Calculated properties

an extra Rh atom in organosilicate glass (SiCOH) with CH2 as a quarter of its bridges, mean over cells' lowest sites by r2SCAN+rVV10 on r2SCAN geometries (remark: not checked against measurements; the glass is a bond-switching model; inside a band) -> transition level above valence band (+3/+2) -1.23 eV, transition level above valence band (+2/+1) -0.08 eV
ordered Hf0.5Zr0.5O2 [Cmmm], Zr-site Cr by DD-RSH-CAM (remark: less sure for a partly filled d or f shell; this method missed its lab check) -> transition level above valence band (+2/-1) 1.47 eV, transition level below conduction band (+2/-1) 5.05 eV, transition level above valence band (-1/-2) 5.13 eV, transition level below conduction band (-1/-2) 1.39 eV
2H-MoTe2 [P6_3/mmc], Mo-site Pb by r2SCAN+rVV10 with HSE06 band edges (remark: spin-orbit coupling matters here, and is left out) -> transition level above valence band (+1/0) 0.34 eV, transition level below conduction band (+1/0) 0.85 eV, transition level above valence band (0/-1) 0.77 eV, transition level below conduction band (0/-1) 0.42 eV
wurtzite ZnO, Zn-site Ir, net spin 1 μB at charge +2 and 2 μB at charge +1 by HISS (remark: this method missed its lab check) -> transition level above valence band (+2/+1) 1.82 eV, transition level below conduction band (+2/+1) 1.64 eV
beta-SiC, C-site O, net spin 0 μB at charge +2 and 1 μB at charge +1 by r2SCAN meta-GGA (remark: this method missed its lab check) -> transition level above valence band (+2/+1) 1.45 eV, transition level below conduction band (+2/+1) 0.28 eV
C [Fd-3m], Be–vacancy pair, net spin 2 μB at charge -2 and 1 μB at charge -3 by DD-r2SCAN (remark: an unsure charge correction) -> transition level above valence band (-2/-3) 5.09 eV, transition level below conduction band (-2/-3) 0.49 eV
anatase TiO2 [I4_1/amd], O-site N, net spin 1 μB at charge +6 and 0 μB at charge +5, in a metastable form at charge +5 by DD-r2SCAN (remark: it has rearranged away from the named sites; one charge is never the lowest (negative U); an unsure charge correction) -> transition level above valence band (+6/+5) 1.83 eV, transition level below conduction band (+6/+5) 2.14 eV
zincblende GaAs, defect pair of an As-site vacancy and As-site O, net spin 1 μB at charge -1 and 0 μB at charge -2, in a metastable form at charge -1 by r2SCAN meta-GGA (remark: one charge is never the lowest (negative U); the same atoms are lower as another defect; this method missed its lab check) -> transition level above valence band (-1/-2) 0.83 eV, transition level below conduction band (-1/-2) 0.13 eV
zinc-blende ZnSe [F-43m], vacancy of Zn, in its lowest form at each charge by DD-r2SCAN (remark: not checked against measurements) -> transition level above valence band (-1/-2) 0.81 eV, pressure coefficient of the transition level's height above the valence band (-1/-2) -10 meV/GPa, pressure coefficient of the transition level's depth below the conduction band (-1/-2) 80 meV/GPa
ferroelectric NbLiO3 [R3c], Nb-site Fe by HSE06 hybrid DFT (remark: a less sure level; less sure for a partly filled d or f shell; the host's gap is unsure; this method missed its lab check) -> transition level above valence band (+4/0) 1.52 eV, transition level below conduction band (+4/0) 3.61 eV, transition level above valence band (0/-2) 1.63 eV, transition level below conduction band (0/-2) 3.50 eV, transition level above valence band (-2/-3) 3.98 eV, transition level below conduction band (-2/-3) 1.15 eV
bixbyite In2O3 [Ia-3], Hf on In's site next to interstitial O, in its lowest form at each charge by r2SCAN meta-GGA (remark: not checked against measurements) -> transition level above valence band (+1/-1) 1.26 eV, pressure coefficient of the transition level's height above the valence band (+1/-1) -2 meV/GPa, pressure coefficient of the transition level's depth below the conduction band (+1/-1) 35 meV/GPa
Al7BN8 [Cm], Au in an interstitial position, an ordered alloy by HSE06 hybrid DFT (remark: a lower state may be missing; spin-orbit coupling matters here, and is left out; less sure for a partly filled d or f shell; a charge may not be stable; the host's gap may be too narrow; this method missed its lab check) -> transition level above valence band (-1/-2) 4.46 eV, transition level below conduction band (-1/-2) 0.59 eV
B1 PbS, Pb-site Rh by r2SCAN+rVV10 with HSE06 band edges (remark: spin-orbit coupling matters here, and is left out; less sure for a partly filled d or f shell; a charge may not be stable; this method missed its lab check) -> transition level above valence band (0/-2) 0.71 eV, transition level below conduction band (0/-2) 0.09 eV, transition level above valence band (-2/-3) 0.78 eV, transition level below conduction band (-2/-3) 0.03 eV
β-Si3N4 [P63/m], C on Si's site next to Hf on Si's site, in its lowest form at each charge by HSE06 hybrid DFT (remark: its two charges lie on unlike sites or axes; not checked against measurements) -> transition level above valence band (+1/0) 0.70 eV, pressure coefficient of the transition level's height above the valence band (+1/0) -12 meV/GPa, pressure coefficient of the transition level's depth below the conduction band (+1/0) 26 meV/GPa
alpha-quartz GeO2 [P3_121], O-site N, net spin 1 μB at charge +2 and 2 μB at charge +1, in a metastable form at charge +1 by HSE06 hybrid DFT (remark: it has rearranged away from the named sites; the same atoms are lower as another defect) -> transition level above valence band (+2/+1) 2.69 eV, transition level below conduction band (+2/+1) 2.90 eV
wurtzite AlN, Al-site Au, net spin 1 μB at charge -1 and 0 μB at charge -2 by r2SCAN meta-GGA (remark: this method missed its lab check) -> transition level above valence band (-1/-2) 2.31 eV, transition level below conduction band (-1/-2) 2.60 eV